{"compound": "NiLi2O3", "space_group": "C2/m", "method": "r²SCAN+U", "Ni 3d PDOS per atom integrated over occupied states": 7.9, "band center ε_3d − E_VBM of occupied Ni states [eV]": -3.60, "O 2p PDOS per atom integrated over occupied states": 5.0, "band center ε_2p − E_VBM of occupied O states [eV]": -2.46}
{"compound": "C12H20CoN2O12", "space_group": "P-1", "method": "r²SCAN+U+rVV10", "N 2p PDOS per atom integrated over occupied states": 2.4, "band center ε_2p − E_VBM of occupied N states [eV]": -7.22, "H 1s PDOS per atom integrated over occupied states": 0.5, "band center ε_1s − E_VBM of occupied H states [eV]": -7.01, "Co 3d PDOS per atom integrated over occupied states": 7.2, "band center ε_3d − E_VBM of occupied Co states [eV]": -2.03}
{"compound": "ZnInAlS4", "space_group": "I-4", "method": "DFT-r2SCAN", "stiffness matrix element C11 [GPa]": 67.3, "stiffness matrix element C12 [GPa]": 41.2, "stiffness matrix element C13 [GPa]": 32.5, "stiffness matrix element C33 [GPa]": 64.3, "stiffness matrix element C44 [GPa]": 34.6, "stiffness matrix element C66 [GPa]": 44.1}
{"compound": "CaAu4Ga2Sn", "space_group": "R-3m", "method": "DFT-r2SCAN", "unsigned quadrupole coupling constant (QCC) of Ga [MHz]": 45.7, "highest nuclear quadrupole resonance frequency of gallium [MHz]": 22.9, "Vzz at the Sn nucleus [×10²¹ V/m²]": 0.36, "asymmetry parameter of the electric field gradient at Sn": 0.00}
{"compound": "C14H8Ag2N8", "space_group": "P-1", "method": "r²SCAN+rVV10", "stiffness matrix element C44 [GPa]": 23.6, "stiffness matrix element C55 [GPa]": 4.4, "stiffness matrix element C66 [GPa]": 5.6, "stiffness matrix element C14 [GPa]": 2.6, "stiffness matrix element C15 [GPa]": 0.1, "stiffness matrix element C16 [GPa]": -3.9}
{"compound": "Ba2MgTaO6", "space_group": "Fm-3m", "method": "DFT-r2SCAN", "ε2^inter(3 eV)": 0.08, "ε2^inter(5 eV)": 0.28}
{"compound": "Ca5Ag4", "space_group": "C2/m", "method": "DFT-r2SCAN", "hyperbolic spectral bandwidth Δ(ħω) [eV]": 0.00, "mean imaginary part of the interband dielectric function from 800 to 2500 nm": 29}
{"compound": "In5PtLa", "space_group": "P4/mmm", "method": "DFT-r2SCAN", "ε2^inter(3 eV)": 12, "ε2^inter(5 eV)": 7.0}